Simulation summary

* cubic BaLaFe₂O₆ in No. 225: r²SCAN+U volume per atom 12.2 Å^3/atom
* monoclinic Sr₆AsP₂N in No. 14: r²SCAN+rVV10 elastic shear modulus 19.6 GPa, E-modulus 51.2 GPa, Poisson ratio 0.30, D_calc 3.81 g/cc, modulus of hydrostatic compression 42.8 GPa, Ranganathan–Ostoja-Starzewski anisotropy index 0.83
* cubic ScZrRu₂ in No. 225: r²SCAN N(E_F) 0.39 per eV per atom
* ScCo3As2 in C2/m: r²SCAN volume per atom 13.5 Å^3/atom
* monoclinic Ba₈Fe₃N₈ in No. 12: r²SCAN shortest Fe–N bond length 1.71 Å, shortest Ba–N bond length 2.59 Å
* monoclinic BiSn₄Se₇ in No. 8: r²SCAN+rVV10 E_f -0.41 eV/atom
* tetragonal AgCuPdF₆ in No. 102: HSE06 calculated lowest direct bandgap 0.47 eV
* α-AgVO3 in C2/c: r²SCAN shifted to the HSE06 gap n(589 nm) at 16° from c 2.15, refractive index at 589 nm for light polarized along b 2.33, real part of the refractive index at 589 nm with the electric field 37° off the a axis 2.52
* C16H12N6Pd in P21/c: r²SCAN+rVV10 shifted to the HSE06 gap refractive index along the c axis at 589 nm 1.79, refractive index at 589 nm for light polarized along b 1.93, RI (589 nm, ⊥ bc plane) 2.32
* K3La2TbSe6 in C2/m: r²SCAN+rVV10 hole effective mass along the a axis 0.73 m₀, b-axis hole effective mass 0.74 m₀, hole effective mass perpendicular to the ab plane 3.0 m₀
* tetragonal La₂AgGa₇ in No. 99: r²SCAN average Bader volume of La 23.4 Å³, average Bader volume of Ag 22.2 Å³, average Bader volume of Ga 19.5 Å³
* orthorhombic Y₆MgFe₂ in No. 71: r²SCAN distance between nearest iron atoms 2.23 Å, shortest Y–Fe bond length 2.87 Å, shortest Y–Mg bond length 3.13 Å